DFT results

Within r²SCAN, a Zn atom (bonded to 3 O and 1 H; to 4 O without the defect; 1.78 Å from the defect) at an O vacancy holding one H (charge -1; as H on metal; the missing O was bonded to 1 Ga and 2 Zn; nearest metals In at 1.6 Å, In at 1.8 Å, Zn at 1.9 Å, Zn at 3.5 Å and In at 3.6 Å) in amorphous InGaZnO_x (In/Ga/Zn molar ratio 5/1/3) (remark: such values missed their lab check; a learned potential made the glass; it may ionize in a larger cell; metals trap two of the electrons, and in HSE06 such forms are almost never as stable as charge +1) is found to have a ⁶⁷Zn quadrupolar coupling constant C_Q of -25.4 MHz and an EFG asymmetry parameter η of 0.80. the gas-phase dissociative electron attachment e⁻ + AlH2(OH2) → AlH(OH2) + H⁻ was studied in CCSD(T)//ωB97X-D3(BJ) (remark: not checked against measurements; a structure keeps a stray imaginary mode), where its minimum energy thermochemically required for the reaction at 0 K equals 1.56 eV. gaseous ZrEt (name: ethylzirconium) was studied in ωB97M-V//ωB97X-D3(BJ) (remark: a ground state's spin is unsure), where its Zr 5s character of the orbital vacated on vertical ionization equals 81 %, its Zr 4d character of the orbital vacated on vertical ionization equals 15 % and its √⟨r²⟩ of the orbital emptied upon vertical ionization equals 2.1 Å. Within optB88-vdW//rev-vdW-DF2, the reaction MoH(Cp)* → MoH* + (Cp)* on Si-terminated tetragonal MoSi2(112) (remark: the same calculation in rev-vdW-DF2 missed its lab check; no saddle, and the path may rise further) is found to have an activation energy along the proposed path, from the adsorbed reactant of 1.58 eV. The reaction O-HfCl3* + H2O + H2O → O-HfCl2(OH)* + HCl + H2O (co-reactant's ligand exchange; following O-H* + HfCl4 → O-HfCl3* + HCl; the grafted Hf is bonded to one O and one OH of the surface) on hydroxylated (101) surface of α-cristobalite SiO<sub>2</sub>, 4.9 OH nm⁻², all single silanols (1.63 nm² surface cell) was studied in rev-vdW-DF2//r2SCAN+rVV10 (remark: r2SCAN+rVV10 missed its lab check on barriers; a lower path may exist; the saddle may be that of another motion), where its activation energy with respect to the adsorbed reactant equals 1.25 eV, its E<sub>TS</sub> relative to separated reactants equals -0.47 eV, its ΔE‡_rev (adsorbed products) equals 0.11 eV and its overall barrier height, largest energy difference between any state and a later, higher one, counting desorption equals 1.93 eV. Within optB88-vdW//rev-vdW-DF2, the reaction CH3OH* → CH2OH* + H* on Ir(111) precovered with 13.6 F per nm² (1.03 nm² cell) (remark: not checked against measurements) is found to have an energy change of the surface reaction, each species adsorbed on its own of 0.12 eV. Within CCSD(T)//PBE0-D3(BJ), the gas-phase reaction CH3CH(CH3)NCCH2 → CH3CHCH3 + CH2CN (remark: not checked against measurements) is found to have a Δ<sub>r</sub>H(298 K) of 222.5 kJ mol⁻¹. SrZrO<sub>3</sub> with the perovskite structure ((111)-oriented film under +2% biaxial strain, space group P21/c, pseudocubic setting with a ≤ b ≤ c) was studied in r2SCAN+rVV10 (remark: this method missed its lab check; r2SCAN+rVV10 missed a lab check of how strain shifts anatase's soft mode), where its soft-mode frequency ω<sub>s</sub> in the a direction equals 135 cm⁻¹, its soft phonon frequency for polarization along b equals 135 cm⁻¹, its ω<sub>soft</sub> (E ∥ c) equals 113 cm⁻¹, its relative weight of the soft mode in the phonon part of the permittivity (E ∥ a) equals 0.14, its Δε<sub>soft</sub>/ε<sub>ion</sub> along b equals 0.14 and its Δε<sub>soft</sub>/ε<sub>ion</sub> along c equals 0.30.